Formula  Case  Method  Remark  Result
HfSi(210) surface reaction SiCl3F* → SiCl2F* + Cl* (Si-terminated slab, cell edges b < c < a)  -  harmonic transition-state theory on rev-vdW-DF2  this method missed its lab check on barriers; the saddle is mainly another motion than the bond's breaking  log10(kf/s⁻¹) at 200 °C 10.6; log10(kf/s⁻¹) at 300 °C 10.9; log10(kf/s⁻¹) at 400 °C 11.1; base-10 logarithm of the per-site reverse rate constant in s⁻¹ at 300 °C and unit coverages -8.1; log10 γ at 300 °C, γ = reaction probability per gas-surface collision -0.6
reaction Ru(dmbd)(CO)3* → Ru(CO)3* + dmbd* on Ru(10-15) precovered with 5.9 CO per nm²  1.69 nm² cell, dmbd: 2,3-dimethylbutadiene  harmonic transition-state theory on RPBE//rev-vdW-DF2  no saddle was found on the path; may be too fast, as any rise to the separated fragments isn't counted  log10(kf/s⁻¹) at 200 °C 6.8; log10(kf/s⁻¹) at 300 °C 8.2; log10(kf/s⁻¹) at 400 °C 9.3
dissociation of adsorbed SiCl4 into SiCl3* and Cl* on Si-terminated MoSi2(112) (tetragonal phase) bearing 1.8 C6H6 per nm²  periodic surface cell of 1.65 square nanometres  harmonic transition-state theory on r²SCAN+rVV10//rev-vdW-DF2  the same calculation in rev-vdW-DF2 missed its lab check on clean surfaces' barriers; may be too fast, as any rise to the separated fragments isn't counted  log10(kf/s⁻¹) at 200 °C 3.6; log10(kf/s⁻¹) at 300 °C 5.1; log10(kf/s⁻¹) at 400 °C 6.1; log10 of the reactive sticking coefficient at 300 °C, neglecting site blocking by the layer -6.2
reaction MoO2(acac)2* → MoO2(CH3C(O)CC(CH3)O)(acac)* + H* on Mo(110) precovered with 14.3 Al per nm²  1.75 nm² cell, acac: acetylacetonate  harmonic transition-state theory on optB88-vdW//rev-vdW-DF2  the same calculation in rev-vdW-DF2 missed its lab check on clean surfaces' barriers; the barrier may be too high, as the path starts above the reactants' lowest state; may be too fast, as any rise to the separated fragments isn't counted  log10(kf/s⁻¹) at 200 °C 3.2; log10(kf/s⁻¹) at 300 °C 5.0; log10(kf/s⁻¹) at 400 °C 6.3; log10 γ at 300 °C, γ = reaction probability per gas-surface collision 0.0
HF(a) → F(a) + H(a) dissociation step on the Ir(100) facet  -  harmonic transition-state theory on RPBE//rev-vdW-DF2  -  log10(kf/s⁻¹) at 200 °C 4.7; log10(kf/s⁻¹) at 300 °C 5.7; log10(kf/s⁻¹) at 400 °C 6.4; base-10 logarithm of the per-site reverse rate constant in s⁻¹ at 300 °C and unit coverages 6.5; log10 γ at 300 °C, γ = reaction probability per gas-surface collision -6.8
TaBr5(ads) → TaBr4(ads) + Br(ads) on Al-terminated Al3Ta(110), C2H5-precovered at 5.0 nm⁻²  periodic surface cell of 1.4 square nanometres  harmonic transition-state theory on r²SCAN+rVV10//rev-vdW-DF2  the same calculation in rev-vdW-DF2 missed its lab check on clean surfaces' barriers; the layer rearranges into a higher form than its reference, and a lower one may exist; may be too fast, as any rise to the separated fragments isn't counted  log10(kf/s⁻¹) at 200 °C 6.5; log10(kf/s⁻¹) at 300 °C 7.6; log10(kf/s⁻¹) at 400 °C 8.4; log10 of the reactive sticking coefficient at 300 °C, neglecting site blocking by the layer -5.3
reaction H2* → 2 H* on Si-terminated MnP-type RhSi(011) (axes b < a < c) precovered with 8.8 Cl per nm²  periodic surface cell of 1.58 square nanometres  harmonic transition-state theory on r²SCAN+rVV10//rev-vdW-DF2  the same calculation in rev-vdW-DF2 missed its lab check on clean surfaces' barriers  log10(kf/s⁻¹) at 200 °C 13.0; log10(kf/s⁻¹) at 300 °C 13.1; log10(kf/s⁻¹) at 400 °C 13.1; base-10 logarithm of the per-site reverse rate constant in s⁻¹ at 300 °C and unit coverages 6.5; log10 of the reactive sticking coefficient at 300 °C, neglecting site blocking by the layer -0.5
Al(N(CH3)2)2* + RuCl4* → Al(N(CH3)2)2Cl* + RuCl3* on the Al/Ru-terminated RuAl(110) surface  -  harmonic transition-state theory on optB88-vdW//rev-vdW-DF2  the same calculation in rev-vdW-DF2 missed its lab check on barriers  lg(kf/s⁻¹) at 200 °C, site-normalised, unit coverages 9.1; lg(kf/s⁻¹) at 300 °C, site-normalised, unit coverages 9.9; lg(kf/s⁻¹) at 400 °C, site-normalised, unit coverages 10.4; base-10 logarithm of the per-site reverse rate constant in s⁻¹ at 300 °C and unit coverages 8.7
reaction CoCp(CO)2* → Co(cyclo[CCHCHCHCH])(CO)2* + H* on Si-terminated CoSi2(111) precovered with 6.1 Co per nm²  periodic surface cell of 1.49 square nanometres  harmonic transition-state theory on r²SCAN+rVV10//rev-vdW-DF2  the same calculation in rev-vdW-DF2 missed its lab check on clean surfaces' barriers; may include the slab's own magnetism; an adsorbed state may be short-lived; it may split as it lands; may be too fast, as any rise to the separated fragments isn't counted  log10(kf/s⁻¹) at 200 °C 9.6; log10(kf/s⁻¹) at 300 °C 10.1; log10(kf/s⁻¹) at 400 °C 10.5
reaction Ni(tmeda)Cl* + Al(C2H5)3Cl* → Ni(tmeda)(C2H5)Cl* + Al(C2H5)2Cl* on Al-terminated Ni2Al3(10-11)  tmeda: tetramethylethylenediamine  harmonic transition-state theory on r²SCAN+rVV10//rev-vdW-DF2  the same calculation in rev-vdW-DF2 missed its lab check on barriers; the path may rise further; only an estimate, as no saddle converged  lg(kf/s⁻¹) at 200 °C, site-normalised, unit coverages -0.6; lg(kf/s⁻¹) at 300 °C, site-normalised, unit coverages 1.5; lg(kf/s⁻¹) at 400 °C, site-normalised, unit coverages 3.0
reaction Ni(iPr-dad)2* → Ni(CH3CH(CH3)NCHCHNC(CH3)CH3)(iPr-dad)* + H* on Al/Ni-terminated NiAl(110) precovered with 0.6 iPr-dad per nm²  1.64 nm² cell, iPr-dad: 1,4-diisopropyl-1,4-diazabutadiene  harmonic transition-state theory on rev-vdW-DF2  this method missed its lab check on clean surfaces' barriers; may be too fast, as any rise to the separated fragments isn't counted  log10(kf/s⁻¹) at 200 °C 5.1; log10(kf/s⁻¹) at 300 °C 6.3; log10(kf/s⁻¹) at 400 °C 7.1
SiHCl3* → SiCl3* + H* on F-precovered, Si-terminated Mo3Si(110) (14.8 F/nm²)  periodic surface cell of 1.35 square nanometres  harmonic transition-state theory on RPBE//rev-vdW-DF2  the surface itself rearranges; the layer rearranges into a lower form than its reference; the layer has a lower arrangement that the search missed; counts from the reactant's rearranged layer; the top may be too high, as its layer is in a higher form than the reactant's; may include a further rebuilding of the surface; the barrier may be too low, as DFT didn't follow the whole path; the reactant is unbound in this method, so this means little  log10(kf/s⁻¹) at 200 °C -15.8; log10(kf/s⁻¹) at 300 °C -11.0; log10(kf/s⁻¹) at 400 °C -7.6